DFT results

HSE06, changed by as much as spin-orbit coupling changes PBE's predicts that Ag2MgF4 (I4/mmm) (gap: HSE06, wavelength: 589, thickness: 500) has a theoretical band gap with spin-orbit coupling of 3.33 eV.

HSE06 (with r2SCAN's spin-orbit coupling added) predicts that Li5Pb2Cl13 (P-1) (gap: HSE06, wavelength: 589, thickness: 500) has a theoretical band gap with spin-orbit coupling of 2.41 eV and a theoretical excess of the least direct gap over the band gap with spin-orbit coupling of 0.02 eV.

HSE06, changed by as much as spin-orbit coupling changes PBE's predicts that KZnSb (P-6m2) (gap: HSE06, wavelength: 589, thickness: 500) has a theoretical band gap with spin-orbit coupling of 1.05 eV.

HSE06, changed by as much as spin-orbit coupling changes PBE's gives KSiBO4 (P31c) (gap: HSE06, wavelength: 193, thickness: 500) a theoretical band gap with spin-orbit coupling of 7.30 eV.